Computed values

Y5AuTe4 (I4/m), (001) surface, 12.1 Å film by HSE06 (remark: doubtful: it includes the strain energy of another functional's geometry) => surface energy 0.5 J/m^2
monoclinic Hf2NiP (P21/m, monoclinic), (010) face, slab thickness = 5.3 Å by MS0 (remark: doubtful: it includes the strain energy of another functional's geometry) => surface energy 2.3 J/m^2
rhombohedral KIrS2 (R3m, rhombohedral), (11-20) face, slab thickness = 12.9 Å by r²SCAN+SOC (remark: doubtful: it includes the strain energy of another functional's geometry) => surface energy 0.9 J/m^2
orthorhombic AgAlO2, (100) face, slab thickness = 8.0 Å by LDA (remark: doubtful: it includes the strain energy of another functional's geometry) => surface energy 1.6 J/m^2
orthorhombic SrGaSb (Pnma, orthorhombic), (110) face, slab thickness = 8.3 Å by AM05 (remark: doubtful: it includes the strain energy of another functional's geometry) => surface energy 0.6 J/m^2
tetragonal SrMg2Ag4 (I4/mmm, tetragonal), (100) face, slab thickness = 10.7 Å by r²SCAN => surface energy 1.0 J/m^2
Cu4As (I4/m), (110) surface, 12.3 Å film by BEEF-vdW (remark: doubtful: it includes the strain energy of another functional's geometry) => surface energy 1.3 J/m^2
Ti5Se4 (I4/m), (110) surface, 6.8 Å film by HSE03 (remark: doubtful: it includes the strain energy of another functional's geometry) => surface energy 0.5 J/m^2